DFT results

LDA predicts that polar orthorhombic ZrO₂ (space group 29) with a cation-site Ge fraction of 6.25% (polar-phase (111) in-plane lattice, ε_∥ = +1%, this phase in its lowest-energy epitaxial orientation, single quasirandom Zr₃₀Ge₂O₆₄ supercell) (remark: not checked against measurements) has a total energy difference with respect to the Pca2_1 ferroelectric film of 0.0 meV per formula unit.

harmonic transition-state theory on RPBE//rev-vdW-DF2 predicts that the reaction Al(CH3CH(CH3)O)(N(CH3)2)* → Al(N(CH3)2)* + CH3CH(CH3)O* on Al-terminated γ-TiAl(110) has a log10 of the forward rate coefficient in s⁻¹ at 200 °C of 4.6, a log10 of the forward rate coefficient in s⁻¹ at 300 °C of 6.2, a log10 of the forward rate coefficient in s⁻¹ at 400 °C of 7.3 and a log10 of the backward rate constant in site⁻¹ s⁻¹ at 300 °C and unit coverages of 11.1.